First-principles data

We ran r2SCAN on orthorhombic Ir1 Si7 Y4 (Cmmm) (close pair) and found that its shortest Ir–Ir distance is 2.544 Å.

We ran r2SCAN on orthorhombic Ag4 Ir1 Pt7 Zr4 (Immm) (middle pair) and found that its shortest Ir–Ir distance is 3.940 Å.

When IrPt11Ag4 (Amm2) (close pair) is calculated with r2SCAN, the shortest Ir–Ir distance is 2.674 Å.